First-principles data

Q: What does rev-vdW-DF2 give for O adatom on Ir(111) precovered with 7.8 Cl atoms per nm² (supercell area of 1.03 nm²) (remark: the layer rearranges into a higher form than its reference, and a lower one may exist; the search may have missed a lower arrangement of the layer)?
A: The closest O(ads)–Ir(surf) contact is 2.02 angstrom.